When gaseous OsF3 (name: osmium trifluoride) is calculated with ωB97X-D3(BJ), the shortest centre–ligand Os–F bond distance is 1.846 Å, the max. central atom-ligand distance d(Os-F) is 1.859 Å, the narrowest F–Os–F angle is 88 degrees and the largest F–Os–F bond angle is 136 degrees.